Computed values

| compound | symmetry | case | theory | remark | result |
|---|---|---|---|---|---|
| rhombohedral RhCo | R-3m | -1% [1-100] uniaxial strain | DFT (PBEsol) | - | DOS within ~0.2 eV of EF 1.525 states/eV per atom; Fermi velocity averaged over the Fermi surface 3.596 10⁵ m/s; spin polarisation in the vicinity of the Fermi level -15.22 %; maximum atom-resolved spin moment 1.707 Bohr magnetons; energy relative to the unstrained structure 1.444 meV/atom; uniaxial tensile stress (negative in compression) -3.678 GPa |
| orthorhombic Re3Ru5 | Pmm2 | - | DFT (PBEsol) | - | DOS within ~0.2 eV of EF 0.747 states/eV per atom |
| hexagonal Mo2NbN3 | P-6 | uniaxial [0001] strain of +1.5%, laterally clamped | DFT (r2SCAN) | - | DOS within ~0.2 eV of EF 0.771 states/eV per atom; energy relative to the unstrained structure 3.954 meV/atom; uniaxial tensile stress (negative in compression) 7.879 GPa |
| tetragonal PdAuAg6 | P4/mmm | uniaxial [001] strain of -3%, laterally clamped | rVV10 | - | DOS within ~0.2 eV of EF 0.231 states/eV per atom |
| InGa2PBi2 | I-4m2 | - | DFT (r2SCAN) | - | DOS within ~0.2 eV of EF 0.082 states/eV per atom |
| A15 Mo3Ga | Pm-3n | - | SCAN | - | DOS within ~0.2 eV of EF 0.461 states/eV per atom |
| Pt3Ge5S3Se5 | - | sheet | r2SCAN+rVV10 | - | DOS within ~0.2 eV of EF 0.369 states/eV per atom |
| monoclinic CoPtNi2Si4 | Pm | +1.6% [100] uniaxial strain | optB88-vdW | - | DOS within ~0.2 eV of EF 0.281 states/eV per atom |
| rhombohedral ordered Sn0.25Si0.25Ge0.5 | R3m | -3% equibiaxial strain in (0001) | DFT (PBE) | - | DOS within ~0.2 eV of EF 0.097 states/eV per atom; energy relative to the unstrained structure 20.28 meV/atom; direction-averaged in-plane stress σip (positive for tension) -4.186 GPa |
| Mg2PtPb | P63/mmc | at 1 GPa | DFT (PBEsol) | - | DOS within ~0.2 eV of EF 0.191 states/eV per atom |
| tetragonal PdPb2 | I4/mcm | - | DFT-LDA | - | DOS within ~0.2 eV of EF 0.485 states/eV per atom |
| cubic ScRh3B | Pm-3m | - | DFT (PBE) | doubtful: the average over energy may be far from the value at the Fermi level itself, and can even change the other way | DOS within ~0.2 eV of EF 0.663 states/eV per atom |